Calculated properties

| Formula | Symmetry | Theory | Result |
|---|---|---|---|
| Ca$_2$MnPuO$_6$ | R$\bar{3}$ | r2SCAN+U | electron density-of-states effective mass 4.7 m_e; effective conduction band density of states (300 K) 2.6e+20 per cm³; ΔE to next CB (same spin) 0.00 eV; ΔE from CBM to opposite-spin CBM 1.13 eV; hole eff. mass 1.3 m_e; DOS effective mass m*$_{DOS}$ (holes) 3.6 m_e |
| V$_4$Mo$_2$In$_3$C$_3$ | C2/c | r²SCAN | number of 3d electrons per vanadium atom in filled states 3.9; occupied V 3d band centre relative to E$_F$ -2.54 eV; number of 4d electrons per molybdenum atom in filled states 5.2; occupied Mo 4d band centre relative to E$_F$ -3.35 eV; number of 5s electrons per indium atom in filled states 1.1; occupied In 5s band centre relative to E$_F$ -6.28 eV |
| RbAcPtO$_3$ | C2/m | r²SCAN | number of 4p electrons per rubidium atom in filled states 5.9; mean energy of the filled rubidium 4p states measured from the valence band edge -11.21 eV; number of 5d electrons per platinum atom in filled states 8.3; mean energy of the filled platinum 5d states measured from the valence band edge -2.83 eV; number of 6d electrons per actinium atom in filled states 1.2; mean energy of the filled actinium 6d states measured from the valence band edge -3.79 eV |
| C17H13AgClN3O4S | P-1 | r2SCAN+rVV10 | C–Cl nearest-neighbor distance 1.73 angstrom; Ag–N nearest-neighbor distance 2.14 angstrom |
| La$_7$Rh$_2$Ge$_2$ | Imm2 | r²SCAN | enthalpy of formation -0.68 eV atom⁻¹ |
| Ca$_2$CoSi$_2$ | C2/m | r²SCAN | free-carrier plasma frequency 1.94 eV; Fermi-surface rms average of v$_F$ 2.51 ×10⁵ m/s; ρλ 35.3 ×10⁻¹⁶ Ω m²; smallest intraband plasma frequency 1.53 eV; largest principal value of ω$_p$ 2.43 eV; product of resistivity and electron mean free path along the most favourable axis 23.4 ×10⁻¹⁶ Ω m² |
| Ca$_2$Au$_6$Ge | Fm$\bar{3}$m | r²SCAN | Au–Ge nearest-neighbor distance 2.52 angstrom; Ca–Au nearest-neighbor distance 3.23 angstrom |
| InBS2 | R-3m | r²SCAN | incompressibility 20 GPa |
| InAl$_2$F$_9$ | P321 | HSE | calculated direct gap E$_g$^dir 8.01 eV; calculated SOC-corrected band gap 7.85 eV |
| La$_3$Pd$_2$Cu$_9$ | Immm | r²SCAN | unscreened Drude ħω_p 3.55 eV; lowest bare plasma energy over all polarisations 2.79 eV; lowest volume plasmon energy E$_p$ 10.23 eV; localized surface plasmon resonance quality factor −ε$_1$/ε$_2$ at 633 nm 0.27; absorptance averaged over the solar spectrum in the opaque limit 38 %; daylight transmission at 10 nm thickness 31 % |
| Yb$_3$Ga$_4$Ge$_6$ | C2/m | r²SCAN | mean Bader basin volume V$_{Bader}$ of Yb 17.2 Å3; mean Bader basin volume V$_{Bader}$ of Ga 18.6 Å3; mean Bader basin volume V$_{Bader}$ of Ge 24.0 Å3 |
| Y$_2$NiCu$_3$ | Pmm2 | r²SCAN | real part ε$_1$ of the complex permittivity for 633 nm light -7.8; imaginary part of the dielectric constant at a wavelength of 633 nm 14 |
| Hf$_3$ZrNb$_8$ | R3m | r²SCAN | mean Bader basin volume V$_{Bader}$ of Hf 17.7 Å3; mean Bader basin volume V$_{Bader}$ of Zr 17.0 Å3; mean Bader basin volume V$_{Bader}$ of Nb 21.1 Å3 |
| ScNpO4(OH)2 | P-1 | HSE | calculated VBM–CBM gap 2.99 eV |
| Ag$_2$MnF$_8$ | C2/m | r2SCAN+U | principal component of the electric field gradient at the silver site 19.8 ×10²¹ V/m²; EFG asymmetry parameter η at the Ag site 0.14; principal component of the electric field gradient at the manganese site 2.88 ×10²¹ V/m²; EFG asymmetry parameter η at the Mn site 0.17; Mn quadrupolar coupling constant C$_Q$ (absolute value) 23.0 MHz; highest ν$_{NQR}$(Mn) 6.85 MHz |
| Ba2In3Sn4 | Cmce | r²SCAN | resistivity–mean free path product along the worst axis 49.3 ×10⁻¹⁶ Ω m² |